Q: What does RPBE//r²SCAN+rVV10 give for the reaction Cl* + H* → HCl(g) (recombinative desorption) at two top atoms that face each other across a trough (Al-Cl and Sb-H) on otherwise clean AlSb(110) surface (lateral cell area of 1.61 nm²) (remark: not checked against measurements)?
A: The reaction energy to the separated products is 0.86 eV.